Computed values

a free-standing (-111) film of 6 cation layers cut from monoclinic (P21/c) Hf0.5Zr0.5O2, Hf and Zr in alternate planes, bare, doped with 1 Zn for Hf and 1 O vacancy per 44 Å² cell, dopants in the middle layers by r2SCAN+rVV10 (remark: not checked against measurements) => solution energy (taking up wurtzite ZnO and giving off monoclinic HfO2) 2.278 eV per Zn, magnitude of the change on doping in the vacuum-level step 0.51 eV